DFT results

Within optB88-vdW//rev-vdW-DF2, the elementary step Zr(CH3CH(CH2)CH3)I3* → ZrI3* + CH3CH(CH2)CH3* on Al-terminated D0_23 ZrAl3(110) (remark: the same calculation in rev-vdW-DF2 missed its lab check; close to its periodic image, so may depend on the cell's size) is found to have an activation barrier relative to the adsorbed reactant of 0.55 eV.
Within LC-ωPBE-D3(BJ)/SMD//B3LYP-D4, the HF-mediated cleavage of the Si(CH3)2-O Si-O bond in ring Si(CH3)2O(SiH2O) (low-k organosilicate cluster model), in water (3 added explicit waters, c(etchant) = 1 mol/L, along the associative path) (remark: this method missed its lab check) is found to have a ΔGRC relative to isolated reactants (T = 25 °C) of 25.1 kJ/mol and a ΔG(separated reactants → product complex) at 25 °C of -87.4 kJ/mol.
Within r²SCAN molecular dynamics, one impact of a neutral 5 eV Cl atom on structurally rearranged amorphous Si3N4 surface bearing NH2 and NH groups (normal incidence, aimed 0.1 Å from the highest Si atom, on a line passing 0.60 Å from H 0.7 Å above the top and 0.66 Å from N at the top, slab at 0 K, depth measured below the host's highest atom, negative above it) (remark: one trajectory, not a mean; a learned potential made the glass) is found to have a depth of the impinging particle after 99.2 fs of simulation time of -0.21 angstrom, a depth of the impinging particle after 115.4 fs of simulation time of -0.17 angstrom, a depth of the impinging particle after 156.1 fs of simulation time of -0.17 angstrom, a depth of the impinging particle after 196.1 fs of simulation time of -0.02 angstrom, a depth of the impinging particle after 236.7 fs of simulation time of 0.24 angstrom and a depth of the impinging particle after 277.3 fs of simulation time of 0.38 angstrom.
Mo on Si's site in 3C-SiC [F-43m] (3C polytype, charge 0, spin 1, about Td symmetry, nucleus: C with 3 Si at 1.87 Å and 1 Mo at 2.03 Å, 2.03 Å from the atom with the most spin, mean of 4 alike) was studied in HSE06, where its A_iso(¹³C) equals -13.6 MHz, its dipolar part of the ¹³C hyperfine interaction, (A∥ − A_iso)/2 equals -0.38 MHz, its integrated spin magnetization in the atom's Voronoi volume equals 0.032 electrons, its Ns↑ − Ns↓ in the atom's PAW sphere equals -0.004 electrons and its p-projected spin magnetization within the atom's PAW sphere equals -0.015 electrons.
Li at the Pb position (Li(Pb)) in PZT 50/50 [R3m] (3a site, CN = 9 (O), d_avg = 2.77 Å) was studied in DD-RSH-CAM (remark: this charge state isn't settled), where its shortest Li–O bond length, q = +3 equals 1.94 angstrom, its lithium displacement from the lattice site in the +3 charge state equals 0.49 angstrom, its shortest Li–O bond length, q = +2 equals 1.92 angstrom, its lithium displacement from the lattice site in the +2 charge state equals 0.70 angstrom, its shortest Li–O bond length, q = -1 equals 1.93 angstrom and its lithium displacement from the lattice site in the -1 charge state equals 0.71 angstrom.
Within DD-PBE0 on r²SCAN geometries, an In atom inserted into amorphous La2O3 (total cell charge 0, mean over cells of the lowest-energy site) (remark: not checked against measurements; a learned potential made the glass; the glass settled further in some cells; charge or spin leaves the guest in some cells; this method may prefer other sites) is found to have a solution energy (atomic In reference) of -1.40 eV.
The band of the Si-O stretch of OH bonded to Si (mixed with the bend of OH bonded to Si; motion of the slab's own bonds; 10 modes per cell) at the reacting site before the step O-H* + MoOCl4 → O-MoOCl3* + HCl on α-cristobalite SiO2(101) with 4.9 single silanols per nm² (1.6 nm² cell) was studied in PBEsol (remark: not checked against measurements), where its infrared intensity I⊥ (per cell, field perpendicular to the surface plane) equals 670 km/mol.
the reaction MoCl5* + Si* → MoCl4* + SiCl* on Mo(321) precovered with 5.4 Si per nm² (1.11 nm² cell) was studied in RPBE//rev-vdW-DF2 (remark: the clean surface was searched harder than the layer; the clean surface's value is doubtful; the top lies below the separated reactants or products), where its ΔETS relative to the clean surface (gas-phase reference for both) equals 1.34 eV.
An ordered monolayer of the phosphonic acid C4H11O3P (R-PO(OH)2 → RPO3* + H2, R = butyl) on bare Ag(111) (3.47 molecules per nm², 1 per cell) was studied in rev-vdW-DF2, where its count of tail torsion angles in the gauche state equals 0 per cell, its number of adsorbate–surface bonds averaged over the molecules equals 6 per molecule and its avg. bond length, adsorbate O to substrate Ag equals 2.36 angstrom.
a shorted capacitor of wurtzite Al0.67Sc0.33N (0001) on Pt(111) and under W(110) (8 cation planes thick, ordered alloy with zigzag chains of the rarer cation, fcc Pt and bcc W strained to fit the film, abrupt single-domain model, polarized away from the top interface) was studied in RPBE on r²SCAN+rVV10 geometries (remark: the same calculation in HSE06 missed its lab check; an electrode reconstructed), where its conduction-band offset from the electrode Fermi level (P away from the interface) equals 0.88 eV, its electron injection barrier at the electrode to which the polarization points equals 2.00 eV, its hole Schottky barrier height with polarization pointing away from the interface equals 2.18 eV and its hole barrier height for polarization directed toward the interface equals 1.06 eV.
Within r²SCAN, an O vacancy with added 2 H near the interface of La-doped HfO2/SiO2 on Si(001) (0.2 Å into amorphous HfO2 from interface 2, the first SiO2/HfO2 interface) (remark: one site in one model; one charge is only metastable; the passivant doesn't stay bonded at the defect; its depth differs with its charge; the same calculation in HSE06 missed its lab check) is found to have a defect level (+4/+3) above EV of silicon of 1.48 eV and a defect level (+3/+2) above EV of silicon of -1.40 eV.
In-on-Hf substitutional defect near the amorphous HfO2/amorphous InGaZnO4 heterointerface (at a depth of 5.7 Å in amorphous HfO2 from interface 1, 7-fold coordinated by O) was studied in HSE06 (remark: one site in one model), where its net spin magnetic moment in charge state +1 equals 0.00 Bohr magnetons, its shortest bond distance from the In atom, to a neighbouring O, charge state +1 equals 2.030 angstrom and its q_IAO(In), charge state +1 equals 1.15 e.
Si3H8* + Br* → SiH3SiH2SiH2* + HBr* on Mo3Si(110) (Si termination, precovered with 7.4 Br per nm²) (periodic surface cell of 1.35 square nanometres) was studied in RPBE//rev-vdW-DF2 (remark: the barrier may be too high, as the path starts above the reactants' lowest state; the layer rearranges into a higher form than its reference, and a lower one may exist; it binds differently on the clean surface), where its ΔETS relative to the clean surface (gas-phase reference for both) equals 4.63 eV.
The ligand transfer F* + BCl3 → Cl* + BFCl2, which hands Cl to a top Zr atom (originally bonded to 5 F and 3 O; already with 1 Cl in place of as many F) on m-ZrO2(-111) fluorinated to 18.0 F per nm² (in-plane supercell area: 1.33 nm2) was studied in RPBE//r²SCAN+rVV10 (remark: not checked against measurements; the starting surface has a lower form; the surface is metastable, as it has a lower form), where its adsorption energy of the reactant in the initial state, negative when bound equals 0.31 eV and its net reaction energy including product desorption, relative to the separated reactants, for the lowest-energy surface form found equals 0.23 eV.
the oxidative attack of H2O2 together with HF on the Si–Si bond of the silicon model cluster SiF3-SiH3 in water (multi-step oxidation pathway, 3 extra explicit waters, 1 mol L⁻¹ pre-associated etchant) was studied in ωB97M-V/SMD//B3LYP-D4 (remark: this method missed its lab check), where its Gibbs energy of activation at 25 °C taken as the largest increase from the reactants or any preceding minimum equals 65.3 kJ/mol and its decadic logarithm of the Eyring–Polanyi rate per bond in s⁻¹ at 25 °C with the pre-formed etchant complex at 1 mol dm⁻³ equals 1.3.
Within HISS, F at the O position (F(O)) in sinoite (disilicon dinitride oxide) (overall spin moment 0 μB when the defect charge is +1, 1 μB when it is 0) (remark: one charge is never the lowest (negative U); one vibration describes it poorly; from an extrapolated curve; such values missed their lab check) is found to have a HR factor, q = 0, starting at the q = +1 geometry of 77.